Simulation summary

Formula  Space group  Case  Method  DOS near E_F (about ±0.4 eV) [states/eV per atom]
ZrTaSn2S8 (zirconium tantalum tin sulfide)  P2/m  substitutional antimony impurity at the tin site (Sb_Sn) (site 2 of 2), 1 out of 4  optB88-vdW  0.331